First-principles data

Compound; System; Theory; Remark; Principal ⁴⁵Sc hyperfine value (smallest in size) [MHz]; Principal ⁴⁵Sc hyperfine value (middle in size) [MHz]; Principal ⁴⁵Sc hyperfine value (largest in size) [MHz]; Core-polarization part of the isotropic ⁴⁵Sc hyperfine coupling [MHz]
wurtzite GaN; Li_Ga-Sc_Ga associate, charge -1, spin 1/2, about C1 symmetry, nucleus: Sc with 4 N at 1.99 to 2.11 Å, part of the defect, 4.65 Å from the atom with the most spin; HSE06; transition-metal guests' couplings missed their lab check; -0.17; 0.32; 1.95; -0.21